tetragonal Au1 N1 Sc1 Y2 [P4/mmm, tetragonal]
functional: r2SCAN
mean Bader basin volume V_Bader of Y: 15.7 Å^3
mean Bader basin volume V_Bader of Sc: 12.3 Å^3
mean Bader basin volume V_Bader of Au: 40.7 Å^3
mean Bader basin volume V_Bader of N: 14.9 Å^3

hexagonal Al5 Ca3 [P63/mmc, hexagonal]
functional: r2SCAN
mean Bader basin volume V_Bader of Ca: 15.7 Å^3
mean Bader basin volume V_Bader of Al: 28.1 Å^3

monoclinic C3H6N7NaO2 [C2/c, monoclinic]
functional: r2SCAN+rVV10
mean Bader basin volume V_Bader of Na: 8.5 Å^3
mean Bader basin volume V_Bader of C: 7.3 Å^3
mean Bader basin volume V_Bader of O: 20.3 Å^3
mean Bader basin volume V_Bader of N: 13.7 Å^3
mean Bader basin volume V_Bader of H: 3.3 Å^3

hexagonal Ga1 N1 Nb1 Ti1 [P-6m2, hexagonal]
functional: r2SCAN
mean Bader basin volume V_Bader of Ti: 9.6 Å^3
mean Bader basin volume V_Bader of Nb: 14.1 Å^3
mean Bader basin volume V_Bader of Ga: 19.5 Å^3
mean Bader basin volume V_Bader of N: 10.6 Å^3